fluorinated α-Al2O3(0001) with 10.2 F/nm², top Al atom (originally bonded to 3 F and 3 O) carrying 1 N2H4, with surface reconstruction, 1.37 nm² surface cell by r2SCAN+rVV10 (remark: the surface has many rebuilt forms, and lower ones may exist) => Bader charge of the Al atom 2.60 e, total Bader charge of the ligands 0.06 e, outward displacement of the Al atom 0.02 Å, length of the Al atom's shortest bond to the surface 1.76 Å, number of the Al atom's remaining bonds to the surface 5